{"formula": "HoAuO3", "sg": "P21/m", "xc": "HSE06 hybrid DFT", "remark": "4f levels left out", "calculated band gap E_g [eV]": 2.6}
{"formula": "Sr2PdO3", "sg": "Immm", "xc": "HSE06 hybrid DFT", "calculated band gap E_g [eV]": 2.0}